HfO$_2$ in Pca2$_1$, Ta$_{Hf}$ center by HSE06 (remark: some electrons of Ta_Hf(-5) may be the host's own; Ta_Hf(-5) may not be converged; shallow levels aren't counted) -> minimum stable defect charge q -5 e